Computed values

2H-WSe2 in P63/mmc, Mg on W's site
functional: HSE06
acceptor level (0/-) above Ev: 0.31 eV
acceptor level (0/-) below Ec: 1.20 eV
double acceptor level (-/2-) above Ev: 1.12 eV
double acceptor level (-/2-) below Ec: 0.39 eV

MgO in Fm-3m, B on Mg's site, in its lowest form at each charge
functional: DD-r²SCAN
remark: not checked against measurements
donor level (+/0) above Ev: 6.75 eV
d(ET − EV)/dp, +1/0 level: -5 meV/GPa
linear pressure coefficient of E_CBM − ε(+1/0): 70 meV/GPa

rutile GeO2 in P42/mnm, Mo on Ge's site
functional: HSE06
remark: less sure for a partly filled d or f shell; a charge may not be stable; the host's gap may be too narrow
acceptor level (0/-) above Ev: 3.71 eV
acceptor level (0/-) below Ec: 0.10 eV

GaSb, Fe at the Ga position
functional: DD-RSH-CAM
remark: an unsure finite-size correction; spin-orbit coupling matters here, and is left out; may be too deep; less sure for a partly filled d or f shell; this method missed its lab check
acceptor level (0/-) above Ev: 0.02 eV
acceptor level (0/-) below Ec: 1.00 eV